First-principles data

| compound | symmetry | case | theory | remark | result |
|---|---|---|---|---|---|
| dimerized Si(100)-(2×1) slab with one Si–NH2 and one Si–H bond per dimer (all Si–NH2 on the same side of the row) | - | band of the bend of NH bonded to Hf and Si (the higher in wavenumber of 2 such; one mode per cell) at the reacting site after the step N-H* + HfCl4 → N-HfCl3* + HCl, 1.2 nm² surface cell | r2SCAN+rVV10 | not checked against measurements; the product may have lower forms | infrared intensity (per cell, field normal to the surface) 32 km/mol |
| In0.5Ga0.5As(110) (clean surface) | - | etch step Cl2(g) → Cl (on 1 As) + Cl (on 1 Ga) (Cl2 breaking its Cl-Cl bond), cell area 1.46 nm² | r2SCAN+rVV10 | not checked against measurements; the alloy is an ordered stand-in | reaction energy (from the separated reactants to the product) -2.89 eV |
| alpha-alumina | R-3c | point defect P_i | DFT (r2SCAN) | the guest may have taken a host atom's site | Bader charge of the P atom (defect charge -3) -2.30 e |
| gaseous GaHBr2 | - | name: dibromohydridogallium | binary-encounter-Bethe (BEB) theory on G0W0 levels//ωB97X-D3(BJ) | not checked against measurements | total electron-impact ionization cross section at 100 eV 11.0 Å²; total electron-impact ionization cross section at 200 eV 8.48 Å²; total electron-impact ionization cross section at 500 eV 5.03 Å²; total electron-impact ionization cross section at 1000 eV 3.11 Å² |
| a-In-Ga-O (cation ratio In:Ga = 1:1) | - | Ga atom (bonded to 4 O at 1.84 to 1.87 Å), pristine structure from quench run 7 | HSE06 on r2SCAN geometries | such values missed their lab check; a learned potential made the glass; the sign means little, as η is near 1 | quadrupole coupling C_Q of ⁷¹Ga 8.1 MHz |
| β-ZrF4(-111) | - | reaction ZrI3* + F* → Zr vacancy + ZrFI3(g) at a top Zr atom (originally bonded to 6 F), 1.80 nm² cell | rev-vdW-DF2//r2SCAN+rVV10 | not checked against measurements | desorption energy of the etch product 1.17 eV |
| Sc-doped orthorhombic Pbcn HfO2 with 6.25% of cation sites doped and charge-compensating O vacancies on 1.56% of O sites | - | epitaxially strained to the (111) plane of the polar phase at +3% biaxial strain, in its own lowest-energy orientation, single Hf30Sc2O63 SQS | r2SCAN+rVV10 | - | mean Bader charge of Sc 2.12 e; mean Bader charge of Hf 2.74 e; mean Bader charge of O -1.37 e |
| (101)-oriented alpha-cristobalite SiO2 with 4.9 Q3 Si-OH surface sites per nm² | - | band of the Si-O stretch of OH bonded to Mg and Si (3 modes per cell) at the reacting site after the step Mg-O-H* + HfCl4 → Mg-O-HfCl3* + HCl (earlier: MgCp2 binds at O-H and loses Cp as CpH, then H2O replaces the grafted group's Cp with OH, releasing CpH), 1.6 nm² surface cell | r2SCAN+rVV10 | the product may have lower forms | mean length of the stretching bonds 1.648 Å; Cartesian force constant between the bond's two atoms (along the bond) 23.4 eV/Å²; share of the named motion in the band 47 % |
| (0001)-oriented beta-Si3N4 with 6.0 NH2 plus 6.0 NH per nm² of surface | - | one impact of a neutral 50 eV Ar atom, normal impact, aimed 0.1 Å from the top Si atom, perpendicular distances of the path 0.52 Å to H 0.9 Å above the top and 0.98 Å to N level with the top, slab temperature 0 K, depth zero at the host's highest atom, positive into the slab, negative above | r2SCAN molecular dynamics | one trajectory, not a mean | distance from the projectile to its nearest atom (at 29.3 fs) 1.62 Å; distance from the projectile to its nearest atom (at 31.8 fs) 1.58 Å; distance from the projectile to its nearest atom (at 60 fs) 1.85 Å; distance from the projectile to its nearest atom (at 93.5 fs) 2.83 Å; distance from the projectile to its nearest atom (at 124.1 fs) 3.43 Å; distance from the projectile to its nearest atom (at 155.5 fs) 3.64 Å |
| alpha-calcium fluoride | - | point defect Ag_i | DD-RSH-CAM | a lower state may be missing; the carriers may be the host's own; a charge may not be stable; this method missed its lab check on levels | zero phonon line (electron capture at charge +2) 9.15 eV; relaxation energy (electron capture at charge +2) 2.36 eV; mean phonon energy (electron capture at charge +2) 56 meV; lower bound on the Huang Rhys factor (electron capture at charge +2) 42.6; classical barrier to nonradiative capture (electron capture at charge +2) 4.87 eV; emission peak if radiative (electron capture at charge +2) 6.78 eV |
| one-electron, one-H⁺ reduction of [WO2Cl(OH)(H2O)2] to [WOCl(OH)2(H2O)2] in aqueous solution | - | - | PBE0-D3(BJ)/SMD//B3LYP-D4 with no outer waters | the same calculation in ωB97M-V/SMD missed its lab check; the method's mean absolute error on like measurements is 0.38 V | standard reduction potential vs SHE -0.30 V |
| the third transition state in the aqueous cleavage of the Si-Ge bond of Si(OH)3-GeH3 (a cluster model of SiGe) by F⁻ with NH4⁺ | - | 3 further explicit waters, etchant at 1 mol/L, its parts already together, associative path; at this point: H transfer | B3LYP-D4/C-PCM | - | Si-Ge distance (bond to the leaving group) 4.142 Å; magnitude of the imaginary frequency 1352 cm-1 |
| amorphous Pd80Si20 with one Pd atom replaced by Pt | - | arithmetic mean over sites | RPBE on r2SCAN geometries | not checked against measurements; a learned potential made the glass; sites were chosen for an easy hop of the host's atom | binding energy to a neighbouring Pd vacancy (positive if they attract) -0.04 eV; barrier to hop into a neighbouring Pd vacancy 0.35 eV |
| amorphous In-Ga-Zn-O (In:Ga:Zn = 3:2:1) | - | Zn atom (bonded to 4 O; to 5 O without the defect; 2.44 Å from the defect) at an O vacancy (charge +2; the missing O was bonded to 1 In, 2 Ga and 1 Zn; nearest metals In at 2.3 Å, Zn at 2.4 Å, Ga at 2.6 Å, Ga at 2.7 Å and Ga at 3.1 Å) | HSE06 on r2SCAN geometries | such values missed their lab check; a learned potential made the glass | quadrupole coupling C_Q of ⁶⁷Zn -24.0 MHz |
| a-Ga-Zn-O (cation ratio Ga:Zn = 1:2) | - | Zn atom (bonded to 4 O; 3.47 Å from the defect) at interstitial H (charge +1; as a hydroxyl; nearest metals Ga at 2.4 Å, Zn at 2.4 Å, Zn at 2.5 Å, Zn at 2.9 Å and Zn at 3.0 Å) | HSE06 on r2SCAN geometries | such values missed their lab check; a learned potential made the glass; includes a lasting rearrangement of the glass; the sign means little, as η is near 1 | quadrupole coupling C_Q of ⁶⁷Zn -22.3 MHz |
| a-In-Ga-O (cation ratio In:Ga = 2:1) | - | In atom (bonded to 6 O; 2.62 Å from the defect) at interstitial H (charge +1; as a hydroxyl; nearest metals Ga at 2.4 Å, In at 2.6 Å, Ga at 2.8 Å, Ga at 2.9 Å and In at 3.0 Å) | HSE06 on r2SCAN geometries | such values missed their lab check, which had only other elements; a learned potential made the glass | quadrupole coupling C_Q of ¹¹⁵In -113 MHz |